According to HSE, the (C_O–C_O) defect complex in quartz (SiO₂) (P3₂21, No. 154) (charge +1, spin 1/2, about C1 symmetry, nucleus: O with 2 Si at 1.59 to 1.62 Å, 3.78 Å from the atom with the most spin) (remark: this charge is never the stable one) has an isotropic ¹⁷O hyperfine coupling a of -14.9 MHz, an axial ¹⁷O hyperfine coupling b (A∥ = a + 2b) of -2.00 MHz, a quadrupole coupling eQVzz/h of ¹⁷O of -5.39 MHz, a field-gradient asymmetry η of 0.13, a net spin on the atom (in its Voronoi cell) of 0.012 electrons and a net s spin on the atom (in its PAW sphere) of 0.002 electrons.

At the r2SCAN on HSE06 geometries level, Co on Hf's site in monoclinic HfO2 (P21/c) (charge +1, spin 1, about C1 symmetry, nucleus: O with 3 Hf at 2.04 to 2.17 Å, 4.01 Å from the atom with the most spin) (remark: a lower, rearranged state exists; the ground state is unsure; in a test radical the isotropic part was over 25% off the all-electron value) shows an isotropic ¹⁷O hyperfine coupling a of -5.45 MHz and an axial ¹⁷O hyperfine coupling b (A∥ = a + 2b) of -4.72 MHz.

At the r2SCAN on HSE06 geometries level, the (Vac_Zn–In_Zn) defect complex in wurtzite ZnO (charge 0, spin 1/2, about C1 symmetry, nucleus: O with 4 Zn at 1.96 to 1.98 Å, 3.0 Å from the atom with the most spin) (remark: in a test radical the isotropic part was over 25% off the all-electron value) shows an isotropic ¹⁷O hyperfine coupling a of -4.93 MHz and an axial ¹⁷O hyperfine coupling b (A∥ = a + 2b) of -7.56 MHz.

According to r2SCAN on HSE06 geometries, the Vac_Ga defect in monoclinic Ga₂O₃ (charge +2, spin 3/2, on the Ga site with 4 O at a mean 1.84 Å, about C1 symmetry, nucleus: O with 3 Ga at 1.87 to 2.01 Å, 4.83 Å from the atom with the most spin, mean of 2 alike) (remark: a lower, rearranged state exists; the state is in doubt; the ground state is unsure; in a test radical the isotropic part was over 25% off the all-electron value) has an isotropic ¹⁷O hyperfine coupling a of -22.4 MHz and an axial ¹⁷O hyperfine coupling b (A∥ = a + 2b) of -24.7 MHz.